## ZrPtS4 (space group Imma, no. 74)
r2SCAN results
harmonic mean of the directional hole effective masses: 0.795 m_e

## Mg3Zn2CdTe6 (space group Cm)
PBEsol results
harmonic mean of the directional hole effective masses: 0.251 m_e
G_Hill: 14.83 GPa
Young's modulus (Voigt–Reuss–Hill average): 39.72 GPa
maximum zone-centre vibrational frequency of the computational cell: 263.5 cm-1
mixing enthalpy with respect to R3m MgCdTe2 and R3m MgZnTe2: -2.336 meV/atom
Poisson's ratio ν_H in the Hill approximation: 0.339